gas-phase ligand-exchange reaction HfH3(CH3O) + SiH4 → HfH4 + SiH3OCH3 / PW6B95-D3(BJ)//ωB97X-D3(BJ) (remark: not checked against measurements; the saddle lies below the separated products) / H(TS) − H(separated reactants) at 298 K on the singlet (S = 0) surface: 66.5 kJ/mol
the gas-phase protolysis SnH2(CH3)2 + H2 → SnH3(CH3) + CH4 / r²SCAN-D4//ωB97X-D3(BJ) (remark: the same calculation in ωB97M-V missed its lab check on activation energies) / H(TS) − H(separated reactants) at 298 K on the singlet (S = 0) surface: 259.5 kJ/mol